| crystal | system | theory | remark | core-level O 1s binding-energy shift (relative to its element's mean in the defect-free film) [eV] |
|---|---|---|---|---|
| a-InGaZnO$_4$ (cooling rate 3 K/ps) | O atom (neighbours Zn at 1.85 Å (which has 4 O), Ga at 1.91 Å (5 O), In at 2.21 Å (6 O); 2.18 Å from the defect) at an O vacancy holding one H (charge +1; as H on metal; the missing O was bonded to 1 In, 1 Ga and 2 Zn; nearest metals Ga at 1.9 Å, Zn at 2.1 Å, Zn at 2.5 Å, In at 2.6 Å and Ga at 3.5 Å) | r²SCAN ΔSCF | not checked against measurements; a learned potential made the glass; without the cell's charged background, about 0.2 eV higher per unit of positive charge | -0.64 |